Calculated properties

According to HSE06, the (001) facet of CaN<sub>2</sub>Ti (Pmmn) (Ca termination above N, from the bulk band edges) has a conduction band minimum below the vacuum level of 1.62 eV.
According to r2SCAN, the (10-11) facet of NaS<sub>2</sub>Yb (R-3m) (half a layer of S termination above half a layer of Yb, half a layer of S and Na) has a surface relaxation Δz of the outer S atoms (relative to the slab center, outward positive) of -0.16 Å.
At the r2SCAN level, the (100) facet of RuSc<sub>6</sub>Zn<sub>5</sub> (Cmmm) (RuSc6Zn5 termination above RuSc6Zn5) shows an E<sub>surf</sub> of 1.46 J/m^2.
According to r2SCAN, the (101) facet of Sn<sub>10</sub>Y<sub>11</sub> (I4/mmm) (2 Sn termination above Y) has a surface relaxation Δz of the outer Sn atoms (relative to the slab center, outward positive) of 0.02 Å.
At the HSE06 level, the (111) surface of Cu2CdSiTe2Se2 (Fmm2) (ending in half a plane of Cd over Se, from the bulk band edges) shows an ionization potential of 5.51 eV.
At the r²SCAN+rVV10 level, AuS<sub>2</sub>Sb (P-1) shows an energy of exfoliation of 20.2 meV/Å², an exfoliation energy of 120 meV/atom, a monolayer E<sub>vac</sub> − E<sub>VBM</sub> of 5.34 eV and an electron affinity (EA) of a single layer of 3.11 eV.
At the DD-RSH-CAM level, interstitial H in Ga2TeSe2 (I41md) shows an ε(+1/-1) − E<sub>v</sub> of 1.83 eV and an E<sub>c</sub> − ε(+1/-1) of 1.12 eV.
According to HSE06, Er on La's site in La2MgGeO6 (R-3) (remark: 4f levels left out) has an ε(+2/0) − E<sub>v</sub> of 0.69 eV and an E<sub>c</sub> − ε(+2/0) of 5.31 eV.
According to r2SCAN, the (112) facet of CuHfNiPt (I-4m2) (CuHfNiPt termination above CuHfNiPt) has a work function of 4.54 eV.
According to r²SCAN+U, the (110) facet of HfO<sub>4</sub>V (I4<sub>1</sub>md) (O termination above O and HfV, from the bulk band edges) has a conduction band minimum below the vacuum level of 5.25 eV.
At the r²SCAN with HSE06 band edges level, Cl at the F position in CFSr (C2/m) (at the allowed chemical potentials that minimize its formation energy) shows a midgap formation energy of 1.12 eV.
At the r²SCAN+rVV10 level, a self-trapped hole polaron in GeInLaS<sub>4</sub> (P2<sub>1</sub>) shows a polaron self-trapping energy of 0.22 eV, a level position above the VBM of 0.89 eV, a distortion energy E<sub>dist</sub> of 0.67 eV and an activation energy for hopping of 0.20 eV.
According to r2SCAN, the (110) surface of half-Heusler TiPtGe (F-43m) (ending in TiPtGe over TiPtGe) has a height of occupied surface states above the valence-band maximum (VBM) of 0.23 eV, an energy separation of unfilled surface states below the conduction-band bottom of 0.62 eV and a tensile surface stress τ averaged over in-plane directions of 1.5 N/m.
According to r2SCAN, the (101) surface plane of gadolinium palladium germanide (GdPd$_{2}$Ge$_{2}$) (I4/mmm, No. 139) (terminated by Pd over Ge and, on the other side, terminated by Gd over Pd) has an averaged surface energy E<sub>surf</sub> of 1.34 J/m^2 and a tensile surface stress averaged over both faces and all in-plane directions of 0.8 N/m.
At the r²SCAN with HSE06 band edges level, the S self-interstitial in S<sub>4</sub>SeZn<sub>5</sub> (I-4m2) shows a number of unpaired electrons per defect of charge +1 of 1, a number of unpaired electrons per defect of charge 0 of 0.00 and a number of unpaired electrons per defect of charge -2 of 0.00.
At the r2SCAN level, the (010) facet of Cs<sub>4</sub>F<sub>10</sub>Zn<sub>3</sub> (Cmce) (CsF termination above Zn, from the bulk band edges) shows a conduction band minimum below the vacuum level of 0.38 eV.